Formula & Space group & Functional & Remark & Excess enthalpy over a mechanical mixture of Fm-3m GaTe and Fm-3m AlTe [meV/atom] \\
\hline
GaAlTe$_2$ & P4/mmm, no. 123 & OFR2 & doubtful & -8.508 \\